First-principles data

Task: estimate the DFT-PBE result for Co₆Nb₇ in R-3m (ε = +1% along [0001], all other strain components zero).
Answer: DOS near EF (about ±0.4 eV) 1.083 states/eV per atom

Q: What does DFT-PBE give for N₂TaV in P-6 (uniaxial strain ε = +0.75% along [1-100])?
A: The DOS near EF (about ±0.4 eV) is 0.247 states/eV per atom, the total energy per atom referenced to zero strain is 0.713 meV atom⁻¹ and the σ (uniaxial, tension positive) is 2.898 GPa.

Task: estimate the AM05 result for HfZr2NbO8 in R-3m (remark: doubtful).
Answer: DOS near EF (about ±0.4 eV) 0.316 states/eV per atom

Q: What does optB86b-vdW give for Th3Au4 in R-3?
A: The DOS near EF (about ±0.4 eV) is 0.985 states/eV per atom.

Task: estimate the DFT-PBE result for AlCu in Imma.
Answer: DOS near EF (about ±0.4 eV) 0.339 states/eV per atom and configurational energy (R-3m ordering taken as zero) 10.18 meV atom⁻¹

Task: estimate the DFT-PBEsol result for Fe9PtPdNi in Amm2 (-4.5% biaxial strain in the (100) plane, other dimensions held).
Answer: DOS near EF (about ±0.4 eV) 1.467 states/eV per atom, spin polarization ratio near the Fermi energy 16.97 %, maximum site-projected spin moment 1.947 Bohr magnetons and avg. in-plane stress (+ = tension) -14.37 GPa

Task: estimate the DFT (LDA) result for NaNiO₂ in Cmcm (FM spin arrangement) (remark: doubtful: the average over energy may be far from the value at the Fermi level itself, and can even change the other way).
Answer: DOS near EF (about ±0.4 eV) 0.383 states/eV per atom

Q: What does SCAN give for TaNb3O8 in Cmmm?
A: The DOS near EF (about ±0.4 eV) is 0.422 states/eV per atom.

Task: estimate the DFT-PBE result for LiNa₂Ni₃O₆ in P-1 (-1.5% biaxial strain parallel to (010)).
Answer: DOS near EF (about ±0.4 eV) 0.301 states/eV per atom, spin polarization ratio near the Fermi energy 92.36 % and maximum site-projected spin moment 0.826 Bohr magnetons

Task: estimate the DFT-PBE result for ordered Hf₀.₂₅Zr₀.₂₅Ti₀.₅Si₂ in Amm2 (-2% biaxial strain parallel to (001)).
Answer: DOS near EF (about ±0.4 eV) 0.260 states/eV per atom

Q: What does vdW-DF-cx give for Fe₆NbSi₆ in P6/mmm?
A: The DOS near EF (about ±0.4 eV) is 0.855 states/eV per atom, the spin polarization ratio near the Fermi energy is -45.66 % and the maximum site-projected spin moment is 1.156 Bohr magnetons.

Q: What does PW91 give for AlSb in Pmmn?
A: The DOS near EF (about ±0.4 eV) is 0.481 states/eV per atom.

Q: What does DFT (LDA) give for AlGaN₃P₃Sb₄ in P3m1?
A: The DOS near EF (about ±0.4 eV) is 0.249 states/eV per atom.

Q: What does DFT-PBEsol give for HfZrN2 in C2?
A: The DOS near EF (about ±0.4 eV) is 0.299 states/eV per atom.

Q: What does DFT-r2SCAN give for Rh₂Sn in Pnma (uniaxial strain ε = +1% along [010])?
A: The DOS near EF (about ±0.4 eV) is 0.707 states/eV per atom, the total energy per atom referenced to zero strain is 0.506 meV atom⁻¹ and the σ (uniaxial, tension positive) is 1.053 GPa.

Q: What does rev-vdW-DF2 give for Se₂Te₂VW in P3m1?
A: The DOS near EF (about ±0.4 eV) is 0.354 states/eV per atom, the spin polarization ratio near the Fermi energy is -22.22 % and the maximum site-projected spin moment is 0.825 Bohr magnetons.

Task: estimate the DFT-r2SCAN result for CoGa₅In₅La₂ in I-4m2 (+1% biaxial strain parallel to (100)).
Answer: DOS near EF (about ±0.4 eV) 0.305 states/eV per atom, total energy per atom referenced to zero strain 1.049 meV atom⁻¹ and avg. in-plane stress (+ = tension) 0.785 GPa

Q: What does GFN1-xTB (tight binding) give for C₅Ge₂Si₅ in Cm (+1.12% shear deformation between [010] and [100])?
A: The DOS near EF (about ±0.4 eV) is 0.168 states/eV per atom.

Q: What does DFT-PBE give for C₂SnW in P3m1?
A: The DOS near EF (about ±0.4 eV) is 0.418 states/eV per atom.

Task: estimate the DFT-PBE result for ordered Hf₀.₅Zr₁.₅Au₃In₃ in I-42m (-0.8% biaxial strain parallel to (001)).
Answer: DOS near EF (about ±0.4 eV) 0.645 states/eV per atom and avg. in-plane stress (+ = tension) -1.185 GPa

Task: estimate the DFT (LDA) result for CdGeO₃Zn in P4mm.
Answer: DOS near EF (about ±0.4 eV) 0.182 states/eV per atom

Task: estimate the DFT-PBEsol result for O₅RbTa₂ in Pmmn (with the lattice vectors of RbV₂O₅).
Answer: DOS near EF (about ±0.4 eV) 0.216 states/eV per atom

Task: estimate the DFT-PBE result for C₄N₂Ta₃Ti₃ in P4mm.
Answer: DOS near EF (about ±0.4 eV) 0.358 states/eV per atom

Q: What does DFT-PBEsol give for Co₇Mo₄Nb₂ in R3m?
A: The DOS near EF (about ±0.4 eV) is 1.219 states/eV per atom, the spin polarization ratio near the Fermi energy is -2.47 % and the maximum site-projected spin moment is 0.618 Bohr magnetons.